r²SCAN+U run on double perovskite Sr₂NiTeO₆ (space group C2/m, monoclinic) finished: bulk modulus divided by modulus of rigidity = 3.00, longitudinal wave velocity = 5.81 km/s, transverse elastic wave velocity v_t = 2.79 km/s, average speed of sound = 3.14 km/s, Debye temperature θ_D = 404 K, lower limit of lattice thermal conductivity = 1.2 W m-1 K-1
r²SCAN run on F8 Hg1 Na2 Y1 (space group P1̄, triclinic) finished: m*_DOS (electrons) = 23 m_0, conduction band effective density of states N_c at 300 K = 2.8e+21 cm⁻³, CB1–CB2 separation within the CBM spin channel = 3.76 eV, hole effective mass m_p* = 26 m_0, hole density-of-states effective mass = 11 m_0, N_v at 300 K = 9.5e+20 cm⁻³
r²SCAN run on Ge6 Pd4 Y3 (space group P2₁/m, monoclinic) finished: Bader volume averaged over Y sites = 16.1 Å^3, Bader volume averaged over Pd sites = 20.7 Å^3, Bader volume averaged over Ge sites = 19.2 Å^3
r²SCAN shifted to the HSE06 gap run on weberite-type Na₂Te₂O₇ finished: computed absorption onset relative to the band gap = 0.55 eV, direct absorption onset at α = 10 μm⁻¹ = 4.43 eV, α_direct at λ = 589 nm = 0.00 per μm, η_max of an ideal 0.5 μm thick solar cell (direct transitions only) = 2.2 %